Crystal  Space group  System  Theory  Result
UCd2O5  C2/c  neutral U interstitial, 32-atom cell, from the pure elements  MACE-MPA-0 (machine-learned potential)  energy of formation -3.61 eV
AgPdRh  P2/m  -  BEEF-vdW  average volume per atom 16.1 Å³ per atom